Relaxed structures from a DFT study of Co substituting for Cu at the coincidence interface of Al-terminated θ-CuAl2(001) with Ta-terminated WC-type TaN(0001)

They can include metastable forms and reference structures, such as a clean host or a free molecule. Learned potentials proposed many of the starting structures, and made any amorphous part.

A slab (Al62CoCu30N45Ta60), relaxed in r2SCAN with the first 48 atoms held:
198
Lattice="6.0007 6.0007 0 -12.0015 6.0007 0 0 0 35.52" pbc="T T F"
N 1.68 2.054 13.746
N -9.531 5.256 13.701
N -1.928 5.659 13.749
N 5.671 6.046 13.747
N -4.745 6.469 13.737
N -7.523 7.259 13.728
N -5.535 9.249 13.729
N -1.137 2.862 13.8
N -3.934 3.651 13.75
N 3.668 4.057 13.757
N -6.737 4.447 13.77
N 0.883 4.844 13.791
N 2.879 6.842 13.792
N 0.071 7.654 13.776
N -2.721 8.462 13.771
Ta -2.366 4.076 15.233
Ta -5.137 4.861 15.187
Ta -7.973 5.676 15.172
Ta -0.339 6.023 15.22
Ta -10.721 6.429 15.155
Ta -3.154 6.846 15.186
Ta 1.687 8.048 15.224
Ta -8.712 8.436 15.191
Ta -3.969 9.682 15.174
Ta -6.727 10.421 15.196
Ta -1.525 1.22 15.271
Ta 0.488 3.234 15.269
Ta 2.478 5.23 15.32
Ta -5.948 7.657 15.251
Ta -1.124 8.832 15.311
Cu -6.841 4.748 17.242
Cu -3.059 8.53 17.239
Cu -9.945 7.494 17.337
Cu -5.804 11.642 17.342
Cu -2.603 2.602 17.419
Cu -0.912 4.29 17.423
Al -4.739 3.614 17.632
Al -9.335 5.018 17.601
Al -1.927 6.425 17.613
Al -4.758 6.456 17.589
Al 0.818 6.852 17.598
Al -8.035 9.699 17.561
Al -7.471 7.071 17.698
Al -5.394 9.16 17.7
Al -0.283 1.967 17.804
Al 1.44 4.119 17.8
Al 3.557 6.237 17.795
Al -1.16 8.836 18.72
Ta -1.534 1.257 6.513
Ta 0.467 3.257 6.513
Ta -2.331 4.054 6.514
Ta -5.13 4.853 6.507
Ta 2.467 5.257 6.514
Ta -7.932 5.655 6.5
Ta -0.331 6.055 6.515
Ta -10.735 6.457 6.503
Ta -3.13 6.854 6.507
Ta -5.932 7.655 6.5
Ta 1.669 8.055 6.515
Ta -8.734 8.458 6.504
Ta -1.129 8.854 6.508
Ta -3.931 9.655 6.5
Ta -6.734 10.458 6.504
N 1.665 2.059 7.98
N -1.133 2.856 7.989
N -3.932 3.654 7.987
N 3.666 4.059 7.981
N -6.732 4.454 7.979
N 0.868 4.856 7.99
N -9.534 5.257 7.973
N -1.931 5.655 7.987
N 5.665 6.059 7.98
N -4.732 6.455 7.978
N 2.868 6.856 7.99
N -7.534 7.257 7.973
N 0.069 7.655 7.988
N -2.731 8.455 7.979
N -5.534 9.258 7.973
Ta -1.528 1.251 9.416
Ta 0.472 3.252 9.415
Ta -2.326 4.05 9.414
Ta -5.126 4.849 9.405
Ta 2.473 5.251 9.417
Ta -7.927 5.65 9.396
Ta -0.326 6.05 9.416
Ta -10.729 6.452 9.399
Ta -3.125 6.85 9.405
Ta -5.927 7.651 9.397
Ta 1.674 8.05 9.416
Ta -8.729 8.452 9.401
Ta -1.125 8.849 9.409
Ta -3.927 9.65 9.396
Ta -6.729 10.452 9.401
N -9.531 5.253 10.846
N 1.668 2.058 10.859
N -1.13 2.853 10.879
N -3.93 3.651 10.87
N 3.667 4.057 10.863
N -6.73 4.449 10.861
N 0.871 4.853 10.88
N -1.928 5.653 10.87
N 5.666 6.056 10.86
N -4.731 6.454 10.858
N 2.871 6.853 10.88
N -7.53 7.255 10.851
N 0.07 7.653 10.875
N -2.726 8.454 10.861
N -5.531 9.254 10.851
Ta -1.529 1.252 12.337
Ta 0.471 3.251 12.336
Ta -2.327 4.05 12.325
Ta -5.129 4.849 12.31
Ta 2.473 5.251 12.34
Ta -7.926 5.649 12.295
Ta -0.324 6.051 12.329
Ta -10.73 6.453 12.293
Ta -3.126 6.852 12.31
Ta -5.928 7.652 12.303
Ta 1.673 8.048 12.329
Ta -8.728 8.453 12.305
Ta -1.126 8.85 12.333
Ta -3.925 9.65 12.295
Ta -6.73 10.452 12.306
Cu -3.775 1.964 19.346
Cu -9.146 8.402 19.313
Cu -6.73 10.841 19.299
Cu -6.31 5.262 19.443
Cu -0.334 5.459 19.377
Cu -3.545 8.012 19.468
Al -2.287 3.945 19.847
Al -10.621 6.302 19.878
Al -1.505 1.158 20.369
Al 0.527 3.187 20.396
Al -7.39 7.206 20.645
Al -5.457 9.167 20.636
Al -2.685 10.328 20.618
Al -5.516 3.139 20.719
Al 3.373 4.317 20.666
Al -4.233 5.955 20.671
Al 1.52 6.139 20.76
Al -1.462 7.222 20.79
Cu -9.513 8.093 21.629
Cu -6.424 11.242 21.621
Cu -3.448 2.206 21.717
Cu -0.548 5.14 21.762
Cu -6.505 5.174 21.807
Cu -3.513 8.157 21.87
Al 0.437 1.269 22.767
Al -4.379 4.242 22.847
Al -7.447 9.164 22.802
Al 1.531 4.183 22.89
Al -8.585 6.063 22.929
Al 3.471 6.159 22.883
Al -1.455 3.164 22.956
Al -2.543 6.133 23.048
Al -5.56 7.232 22.989
Al -1.508 9.116 22.974
Al 0.428 7.2 23.059
Al -4.502 10.154 23.073
Cu -9.46 8.157 24.044
Cu -6.526 11.253 24.039
Cu -3.527 2.25 24.104
Cu -6.364 5.081 24.173
Cu -0.479 5.166 24.265
Cu -3.566 8.173 24.387
Cu -6.038 8.953 24.879
Al -10.51 6.209 25.1
Al -1.478 1.196 25.247
Al 0.558 3.066 25.163
Al 3.584 4.122 25.25
Al -8.493 4.327 25.263
Al 1.636 6 25.322
Al -7.577 6.969 25.309
Al -4.263 4.476 25.535
Al -0.226 8.641 25.508
Cu -1.952 3.682 25.602
Al -2.157 6.54 25.665
Al -5.023 6.984 26.168
Cu -3.676 2.08 26.44
Cu -6.295 11.181 26.543
Co -6.416 5.003 26.592
Cu -9.421 7.956 26.665
Cu -4.377 9.379 26.682
Al -0.408 4.881 27.071
Al -6.955 8.972 27.347
Al 0.194 1.729 27.49
Al 2.037 4.115 27.513
Al -10.161 5.619 27.723
Al 3.834 6.127 27.672
Al -2.081 9.838 27.822
Al -5.148 3.378 27.987
Al -2.925 5.254 28.004
Al -7.758 6.561 27.999
Al 1.343 6.665 28.122
Al -1.131 7.306 28.088
Al -2.102 2.82 28.181
Al -3.7 7.785 28.457
Al -5.44 5.864 28.807

A slab (Al62CoCu30N45Ta60), relaxed in r2SCAN with the first 48 atoms held:
198
Lattice="6.0007 6.0007 0 -12.0015 6.0007 0 0 0 35.52" pbc="T T F"
N 1.68 2.054 13.746
N -9.531 5.256 13.701
N -1.928 5.659 13.749
N 5.671 6.046 13.747
N -4.745 6.469 13.737
N -7.523 7.259 13.728
N -5.535 9.249 13.729
N -1.137 2.862 13.8
N -3.934 3.651 13.75
N 3.668 4.057 13.757
N -6.737 4.447 13.77
N 0.883 4.844 13.791
N 2.879 6.842 13.792
N 0.071 7.654 13.776
N -2.721 8.462 13.771
Ta -2.366 4.076 15.233
Ta -5.137 4.861 15.187
Ta -7.973 5.676 15.172
Ta -0.339 6.023 15.22
Ta -10.721 6.429 15.155
Ta -3.154 6.846 15.186
Ta 1.687 8.048 15.224
Ta -8.712 8.436 15.191
Ta -3.969 9.682 15.174
Ta -6.727 10.421 15.196
Ta -1.525 1.22 15.271
Ta 0.488 3.234 15.269
Ta 2.478 5.23 15.32
Ta -5.948 7.657 15.251
Ta -1.124 8.832 15.311
Cu -6.841 4.748 17.242
Cu -3.059 8.53 17.239
Cu -9.945 7.494 17.337
Cu -5.804 11.642 17.342
Cu -2.603 2.602 17.419
Cu -0.912 4.29 17.423
Al -4.739 3.614 17.632
Al -9.335 5.018 17.601
Al -1.927 6.425 17.613
Al -4.758 6.456 17.589
Al 0.818 6.852 17.598
Al -8.035 9.699 17.561
Al -7.471 7.071 17.698
Al -5.394 9.16 17.7
Al -0.283 1.967 17.804
Al 1.44 4.119 17.8
Al 3.557 6.237 17.795
Al -1.16 8.836 18.72
Ta -1.534 1.257 6.513
Ta 0.467 3.257 6.513
Ta -2.331 4.054 6.514
Ta -5.13 4.853 6.507
Ta 2.467 5.257 6.514
Ta -7.932 5.655 6.5
Ta -0.331 6.055 6.515
Ta -10.735 6.458 6.503
Ta -3.13 6.854 6.507
Ta -5.932 7.655 6.5
Ta 1.67 8.055 6.515
Ta -8.734 8.458 6.504
Ta -1.129 8.854 6.508
Ta -3.931 9.655 6.5
Ta -6.734 10.458 6.504
N 1.665 2.059 7.98
N -1.133 2.856 7.989
N -3.932 3.654 7.987
N 3.666 4.059 7.981
N -6.732 4.454 7.979
N 0.868 4.857 7.99
N -9.534 5.257 7.973
N -1.931 5.655 7.987
N 5.665 6.059 7.98
N -4.732 6.455 7.978
N 2.868 6.856 7.99
N -7.534 7.258 7.973
N 0.069 7.655 7.988
N -2.731 8.455 7.979
N -5.534 9.258 7.973
Ta -1.528 1.251 9.416
Ta 0.472 3.252 9.415
Ta -2.326 4.05 9.414
Ta -5.126 4.849 9.405
Ta 2.473 5.251 9.417
Ta -7.927 5.65 9.396
Ta -0.326 6.05 9.416
Ta -10.729 6.452 9.399
Ta -3.125 6.85 9.405
Ta -5.927 7.651 9.397
Ta 1.674 8.05 9.416
Ta -8.729 8.452 9.401
Ta -1.125 8.849 9.409
Ta -3.926 9.65 9.396
Ta -6.729 10.452 9.401
N -9.531 5.253 10.846
N 1.668 2.058 10.859
N -1.13 2.853 10.879
N -3.93 3.651 10.87
N 3.667 4.057 10.863
N -6.73 4.449 10.861
N 0.871 4.853 10.88
N -1.928 5.653 10.87
N 5.666 6.056 10.86
N -4.731 6.454 10.858
N 2.871 6.853 10.88
N -7.53 7.255 10.851
N 0.07 7.653 10.875
N -2.726 8.454 10.861
N -5.531 9.254 10.851
Ta -1.529 1.252 12.337
Ta 0.471 3.251 12.336
Ta -2.327 4.05 12.325
Ta -5.129 4.849 12.311
Ta 2.473 5.251 12.34
Ta -7.926 5.649 12.295
Ta -0.324 6.051 12.329
Ta -10.73 6.453 12.293
Ta -3.126 6.852 12.31
Ta -5.928 7.652 12.303
Ta 1.673 8.048 12.33
Ta -8.728 8.453 12.305
Ta -1.126 8.85 12.333
Ta -3.925 9.65 12.295
Ta -6.73 10.452 12.305
Cu -3.774 1.965 19.347
Cu -9.146 8.393 19.322
Cu -6.733 10.836 19.3
Cu -0.32 5.44 19.373
Cu -6.329 5.258 19.452
Cu -3.543 7.997 19.455
Al -2.293 3.951 19.856
Al -10.621 6.301 19.886
Al -1.501 1.153 20.369
Al 0.529 3.169 20.405
Al -8.668 4.341 20.625
Al -5.455 9.149 20.627
Al -5.522 3.134 20.721
Al 3.387 4.294 20.685
Al -4.243 5.952 20.667
Al -7.385 7.205 20.666
Al 1.529 6.125 20.752
Al -1.463 7.202 20.765
Cu -6.417 11.225 21.614
Cu -3.453 2.198 21.719
Cu -9.499 8.096 21.653
Cu -0.552 5.125 21.755
Cu -6.492 5.176 21.828
Cu -3.494 8.163 21.848
Al 0.449 1.259 22.745
Al -1.456 3.134 22.947
Al -4.38 4.23 22.852
Al 1.527 4.177 22.895
Al 3.471 6.144 22.865
Al -7.457 9.153 22.85
Al -8.562 6.079 22.974
Al -2.545 6.128 23.025
Al -5.543 7.245 22.995
Al 0.435 7.167 23.031
Al -1.472 9.107 22.981
Al -4.476 10.169 23.034
Cu -6.514 11.231 24.008
Cu -3.528 2.212 24.114
Cu -9.471 8.174 24.089
Cu -6.346 5.093 24.212
Cu -0.502 5.156 24.256
Cu -3.541 8.189 24.329
Cu -5.952 9 24.897
Al -10.542 6.175 25.093
Al -1.483 1.095 25.24
Al 0.546 3.062 25.165
Al -8.472 4.292 25.266
Al 1.642 5.961 25.311
Al -7.557 7.086 25.314
Al 3.682 4.133 25.37
Al -4.162 4.474 25.508
Al -0.091 8.577 25.471
Cu -1.89 3.542 25.582
Al -2.122 6.619 25.616
Al -4.908 7.031 26.147
Cu -3.699 2.061 26.469
Co -6.284 11.281 26.541
Cu -6.388 5.092 26.6
Cu -9.467 7.923 26.68
Cu -4.282 9.38 26.692
Al -0.459 4.94 26.991
Al 0.091 1.597 27.438
Al -6.749 9.114 27.409
Al 1.91 4.038 27.538
Al 3.815 5.978 27.632
Al -10.167 5.586 27.677
Al -2.967 5.325 27.923
Al -2.059 9.919 27.98
Al -5.091 3.372 28.093
Al 1.333 6.602 28.14
Al -7.775 6.725 28.075
Al -1.129 7.393 28.05
Al -2.092 2.874 28.162
Al -3.732 7.823 28.545
Al -5.482 5.848 28.925

A slab (Al62CoCu30N45Ta60), relaxed in r2SCAN with the first 48 atoms held:
198
Lattice="6.0007 6.0007 0 -12.0015 6.0007 0 0 0 35.52" pbc="T T F"
N 1.68 2.054 13.746
N -9.531 5.256 13.701
N -1.928 5.659 13.749
N 5.671 6.046 13.747
N -4.745 6.469 13.737
N -7.523 7.259 13.728
N -5.535 9.249 13.729
N -1.137 2.862 13.8
N -3.934 3.651 13.75
N 3.668 4.057 13.757
N -6.737 4.447 13.77
N 0.883 4.844 13.791
N 2.879 6.842 13.792
N 0.071 7.654 13.776
N -2.721 8.462 13.771
Ta -2.366 4.076 15.233
Ta -5.137 4.861 15.187
Ta -7.973 5.676 15.172
Ta -0.339 6.023 15.22
Ta -10.721 6.429 15.155
Ta -3.154 6.846 15.186
Ta 1.687 8.048 15.224
Ta -8.712 8.436 15.191
Ta -3.969 9.682 15.174
Ta -6.727 10.421 15.196
Ta -1.525 1.22 15.271
Ta 0.488 3.234 15.269
Ta 2.478 5.23 15.32
Ta -5.948 7.657 15.251
Ta -1.124 8.832 15.311
Cu -6.841 4.748 17.242
Cu -3.059 8.53 17.239
Cu -9.945 7.494 17.337
Cu -5.804 11.642 17.342
Cu -2.603 2.602 17.419
Cu -0.912 4.29 17.423
Al -4.739 3.614 17.632
Al -9.335 5.018 17.601
Al -1.927 6.425 17.613
Al -4.758 6.456 17.589
Al 0.818 6.852 17.598
Al -8.035 9.699 17.561
Al -7.471 7.071 17.698
Al -5.394 9.16 17.7
Al -0.283 1.967 17.804
Al 1.44 4.119 17.8
Al 3.557 6.237 17.795
Al -1.16 8.836 18.72
Ta -1.534 1.257 6.513
Ta 0.467 3.257 6.513
Ta -2.331 4.054 6.514
Ta -5.13 4.853 6.507
Ta 2.467 5.257 6.514
Ta -7.932 5.655 6.5
Ta -0.331 6.055 6.515
Ta -10.735 6.458 6.503
Ta -3.13 6.854 6.507
Ta -5.932 7.655 6.5
Ta 1.67 8.055 6.515
Ta -8.734 8.458 6.504
Ta -1.129 8.854 6.508
Ta -3.931 9.655 6.5
Ta -6.734 10.458 6.504
N 1.665 2.059 7.98
N -1.133 2.856 7.989
N -3.932 3.654 7.987
N 3.666 4.059 7.981
N -6.732 4.454 7.979
N 0.868 4.856 7.99
N -9.534 5.257 7.973
N -1.931 5.655 7.987
N 5.665 6.059 7.98
N -4.732 6.455 7.978
N 2.868 6.856 7.99
N -7.534 7.257 7.973
N 0.069 7.655 7.988
N -2.731 8.455 7.979
N -5.534 9.258 7.973
Ta -1.528 1.251 9.416
Ta 0.472 3.252 9.415
Ta -2.326 4.05 9.414
Ta -5.126 4.849 9.405
Ta 2.473 5.251 9.417
Ta -7.927 5.65 9.396
Ta -0.326 6.05 9.416
Ta -10.729 6.452 9.399
Ta -3.126 6.85 9.405
Ta -5.927 7.651 9.397
Ta 1.674 8.05 9.416
Ta -8.729 8.452 9.401
Ta -1.125 8.849 9.409
Ta -3.926 9.65 9.396
Ta -6.729 10.452 9.401
N -9.531 5.253 10.846
N 1.668 2.058 10.859
N -1.13 2.853 10.879
N -3.93 3.651 10.87
N 3.667 4.057 10.863
N -6.73 4.449 10.861
N 0.871 4.853 10.88
N -1.928 5.653 10.87
N 5.666 6.056 10.86
N -4.731 6.454 10.858
N 2.871 6.853 10.88
N -7.53 7.255 10.851
N 0.07 7.653 10.875
N -2.726 8.454 10.861
N -5.531 9.254 10.851
Ta -1.529 1.252 12.337
Ta 0.471 3.251 12.336
Ta -2.327 4.05 12.325
Ta -5.129 4.849 12.311
Ta 2.473 5.251 12.34
Ta -7.926 5.649 12.295
Ta -0.324 6.051 12.329
Ta -10.73 6.453 12.293
Ta -3.126 6.852 12.31
Ta -5.928 7.652 12.303
Ta 1.673 8.048 12.329
Ta -8.728 8.453 12.305
Ta -1.126 8.85 12.333
Ta -3.925 9.65 12.295
Ta -6.73 10.452 12.306
Cu -3.772 1.961 19.346
Cu -9.154 8.393 19.327
Cu -6.738 10.845 19.299
Cu -6.312 5.263 19.443
Cu -0.312 5.439 19.381
Cu -3.54 8.005 19.454
Al -2.286 3.947 19.846
Al -10.621 6.295 19.891
Al -1.496 1.157 20.367
Al 0.539 3.174 20.41
Al -8.655 4.347 20.612
Al -5.467 9.154 20.617
Al -5.512 3.136 20.717
Al 3.395 4.287 20.696
Al -4.224 5.955 20.66
Al -7.384 7.21 20.657
Al 1.542 6.126 20.76
Al -1.455 7.2 20.771
Cu -6.417 11.235 21.619
Cu -3.434 2.212 21.717
Cu -9.5 8.085 21.662
Cu -0.532 5.127 21.773
Cu -6.473 5.183 21.815
Cu -3.489 8.175 21.835
Al 0.452 1.243 22.8
Al -4.366 4.244 22.841
Al 1.55 4.17 22.912
Al 3.473 6.155 22.868
Al -7.462 9.151 22.858
Al -1.439 3.151 22.967
Al -8.544 6.066 22.959
Al -2.535 6.137 23.048
Al 0.454 7.176 23.033
Al -5.535 7.251 22.97
Al -1.449 9.118 22.954
Al -4.489 10.193 22.993
Cu -6.54 11.242 24.038
Cu -3.533 2.244 24.118
Cu -9.489 8.117 24.093
Cu -6.325 5.113 24.203
Cu -0.466 5.184 24.277
Cu -3.529 8.235 24.284
Cu -5.949 9.008 24.855
Al -10.453 6.04 25.12
Al -1.459 1.169 25.206
Al 0.576 3.072 25.193
Al -8.399 4.244 25.245
Al 1.689 5.992 25.324
Al -7.536 7.099 25.329
Al 3.643 4.044 25.384
Al -4.074 4.574 25.477
Al 0.03 8.666 25.469
Cu -1.85 3.582 25.584
Al -2.006 6.786 25.588
Al -4.811 7.131 26.07
Cu -3.641 2.1 26.483
Cu -6.308 5.176 26.592
Co -4.229 9.565 26.619
Cu -6.316 11.228 26.571
Cu -9.516 7.922 26.664
Al -0.431 5.014 26.981
Al -6.48 8.929 27.398
Al 0.11 1.732 27.526
Al 1.963 4.105 27.541
Al 3.759 6.154 27.624
Al -10.163 5.642 27.765
Al -2.933 5.498 27.881
Al -2.065 10.01 27.865
Al -5.013 3.494 28.087
Al -7.793 6.755 28.096
Al -1.1 7.53 28.079
Al -2.096 3.026 28.166
Al 1.31 6.68 28.164
Al -3.746 8.036 28.376
Al -5.423 6.013 28.882

A slab (Al62CoCu30N45Ta60), relaxed in r2SCAN with the first 48 atoms held:
198
Lattice="6.0007 6.0007 0 -12.0015 6.0007 0 0 0 35.52" pbc="T T F"
N 1.68 2.054 13.746
N -9.531 5.256 13.701
N -1.928 5.659 13.749
N 5.671 6.046 13.747
N -4.745 6.469 13.737
N -7.523 7.259 13.728
N -5.535 9.249 13.729
N -1.137 2.862 13.8
N -3.934 3.651 13.75
N 3.668 4.057 13.757
N -6.737 4.447 13.77
N 0.883 4.844 13.791
N 2.879 6.842 13.792
N 0.071 7.654 13.776
N -2.721 8.462 13.771
Ta -2.366 4.076 15.233
Ta -5.137 4.861 15.187
Ta -7.973 5.676 15.172
Ta -0.339 6.023 15.22
Ta -10.721 6.429 15.155
Ta -3.154 6.846 15.186
Ta 1.687 8.048 15.224
Ta -8.712 8.436 15.191
Ta -3.969 9.682 15.174
Ta -6.727 10.421 15.196
Ta -1.525 1.22 15.271
Ta 0.488 3.234 15.269
Ta 2.478 5.23 15.32
Ta -5.948 7.657 15.251
Ta -1.124 8.832 15.311
Cu -6.841 4.748 17.242
Cu -3.059 8.53 17.239
Cu -9.945 7.494 17.337
Cu -5.804 11.642 17.342
Cu -2.603 2.602 17.419
Cu -0.912 4.29 17.423
Al -4.739 3.614 17.632
Al -9.335 5.018 17.601
Al -1.927 6.425 17.613
Al -4.758 6.456 17.589
Al 0.818 6.852 17.598
Al -8.035 9.699 17.561
Al -7.471 7.071 17.698
Al -5.394 9.16 17.7
Al -0.283 1.967 17.804
Al 1.44 4.119 17.8
Al 3.557 6.237 17.795
Al -1.16 8.836 18.72
Ta -1.534 1.257 6.514
Ta 0.467 3.257 6.513
Ta -2.331 4.054 6.514
Ta -5.13 4.853 6.507
Ta 2.467 5.257 6.514
Ta -7.932 5.655 6.5
Ta -0.331 6.055 6.515
Ta -10.735 6.457 6.503
Ta -3.13 6.854 6.507
Ta -5.932 7.655 6.5
Ta 1.67 8.055 6.515
Ta -8.734 8.458 6.504
Ta -1.129 8.854 6.508
Ta -3.931 9.655 6.5
Ta -6.734 10.458 6.504
N 1.665 2.059 7.98
N -1.133 2.856 7.989
N -3.932 3.654 7.987
N 3.666 4.059 7.981
N -6.732 4.454 7.979
N 0.868 4.856 7.99
N -9.534 5.257 7.973
N -1.931 5.655 7.987
N 5.665 6.059 7.98
N -4.732 6.455 7.978
N 2.868 6.856 7.99
N -7.534 7.257 7.973
N 0.069 7.655 7.988
N -2.731 8.455 7.979
N -5.534 9.258 7.973
Ta -1.528 1.251 9.416
Ta 0.472 3.252 9.416
Ta -2.326 4.05 9.414
Ta -5.126 4.849 9.405
Ta 2.473 5.251 9.417
Ta -7.927 5.65 9.396
Ta -0.326 6.05 9.416
Ta -10.729 6.452 9.399
Ta -3.125 6.85 9.405
Ta -5.927 7.651 9.397
Ta 1.674 8.05 9.416
Ta -8.729 8.452 9.401
Ta -1.125 8.849 9.409
Ta -3.926 9.65 9.396
Ta -6.729 10.452 9.401
N -9.531 5.253 10.846
N 1.668 2.058 10.859
N -1.13 2.853 10.879
N -3.93 3.651 10.87
N 3.667 4.057 10.863
N -6.73 4.449 10.861
N 0.871 4.853 10.88
N -1.928 5.653 10.87
N 5.666 6.056 10.86
N -4.731 6.454 10.858
N 2.871 6.853 10.88
N -7.53 7.255 10.851
N 0.071 7.653 10.875
N -2.726 8.454 10.862
N -5.531 9.254 10.851
Ta -1.529 1.252 12.337
Ta 0.471 3.251 12.337
Ta -2.327 4.05 12.325
Ta -5.129 4.849 12.311
Ta 2.473 5.251 12.34
Ta -7.926 5.649 12.295
Ta -0.324 6.051 12.329
Ta -10.73 6.453 12.293
Ta -3.126 6.852 12.31
Ta -5.928 7.652 12.303
Ta 1.673 8.048 12.33
Ta -8.728 8.453 12.305
Ta -1.126 8.85 12.333
Ta -3.925 9.65 12.295
Ta -6.73 10.452 12.306
Cu -9.154 8.408 19.322
Cu -6.723 10.837 19.315
Cu -3.776 1.958 19.353
Cu -6.296 5.284 19.429
Cu -0.312 5.454 19.364
Cu -3.551 8.018 19.465
Al -2.269 3.93 19.816
Al -10.632 6.309 19.885
Al -1.498 1.147 20.387
Al 0.531 3.177 20.402
Al -8.675 4.352 20.608
Al -5.526 3.141 20.716
Al 3.394 4.301 20.705
Al -4.223 5.956 20.675
Al -7.383 7.232 20.653
Al -5.457 9.168 20.668
Al 1.525 6.129 20.776
Al -1.458 7.211 20.767
Cu -9.518 8.099 21.647
Cu -3.459 2.21 21.718
Cu -0.562 5.117 21.738
Cu -6.428 11.238 21.661
Cu -6.494 5.204 21.784
Cu -3.492 8.181 21.864
Al 0.464 1.234 22.83
Al -1.45 3.128 22.95
Al -4.416 4.246 22.852
Al 1.518 4.193 22.891
Al -8.579 6.095 22.942
Al 3.471 6.163 22.898
Al -7.443 9.168 22.877
Al -1.475 9.169 22.931
Al -2.552 6.118 22.998
Al -5.531 7.255 23.022
Al 0.394 7.228 23.052
Al -4.49 10.202 23.075
Cu -3.524 2.251 24.102
Cu -9.503 8.165 24.067
Cu -6.509 11.269 24.103
Cu -6.398 5.124 24.163
Cu -0.522 5.172 24.22
Cu -3.496 8.182 24.304
Cu -5.916 9.052 24.997
Al 0.523 3.14 25.166
Al -7.524 7.14 25.247
Al -1.539 1.181 25.261
Al 3.527 4.205 25.272
Al -8.536 4.418 25.279
Al 1.512 6.074 25.34
Al -10.533 6.242 25.392
Al -4.27 4.523 25.53
Cu -1.937 3.617 25.634
Al -0.393 8.678 25.557
Al -2.155 6.375 25.656
Al -4.756 7.252 26.308
Cu -3.877 2.187 26.443
Cu -6.426 5.23 26.558
Cu -9.486 8.225 26.582
Co -2.64 8.467 26.621
Cu -6.489 11.198 26.622
Al -4.387 10.108 27.228
Al -0.616 4.856 27.33
Al -7.002 8.808 27.414
Al 0.11 1.858 27.494
Al 1.956 4.294 27.538
Al -8.531 6.39 27.738
Al 3.728 6.353 27.776
Al 1.168 6.75 28.131
Al -2.374 3.013 28.219
Al -5.174 3.601 28.163
Al -3.269 5.585 28.225
Al -1.303 7.391 28.29
Al -7.843 4.008 28.38
Al -5.939 6.46 28.689
Al -3.793 8.102 28.942
